Calculated properties

formula, space group, functional, result
Ru3Ta, Pm-3m, PBEsol+SOC, intraband plasma frequency Ωp 7.7 eV; root-mean-square Fermi velocity 0.57 ×10⁶ m/s; logarithmic average phonon frequency ω_log 17 meV; λ-weighted rms phonon frequency √⟨ω²⟩ 19 meV; λ⟨ω²⟩ 250 meV²; phonon energy ħω where cumulative λ(ω) reaches λ/2 18 meV
CsCl-type HgLu, -, PBEsol+SOC, intraband plasma frequency Ωp 4.9 eV; root-mean-square Fermi velocity 0.60 ×10⁶ m/s; density of states at the Fermi level for both spins 0.59 per eV per atom; electron-phonon coupling strength 0.47; λtr 0.57; energy below which phonons contribute 50% of the transport coupling constant λtr 6.6 meV
CDy3Sn, Pm-3m, DFT (r2SCAN), intraband plasma frequency Ωp 3.3 eV; root-mean-square Fermi velocity 0.49 ×10⁶ m/s; density of states at the Fermi level for both spins 0.40 per eV per atom; electron-phonon coupling strength 0.29; λtr 0.33; energy below which phonons contribute 50% of the transport coupling constant λtr 12 meV
BIr, Cmcm, PBEsol+SOC, intraband plasma frequency Ωp 3.4 eV; root-mean-square Fermi velocity 0.66 ×10⁶ m/s; density of states at the Fermi level for both spins 0.11 per eV per atom; electron-phonon coupling strength 0.15; λtr 0.14; energy below which phonons contribute 50% of the transport coupling constant λtr 13 meV